{"formula": "rutile TiO₂", "case": "-1% [001] uniaxial strain", "xc": "PBEsol", "remark": "without LO-TO splitting", "highest optical phonon frequency at Γ [cm^-1]": 796, "experimental value": "unstrained TiO2 (rutile, P42/mnm): highest zone-centre phonon = 826 cm⁻¹ (Raman-active B2g mode)"}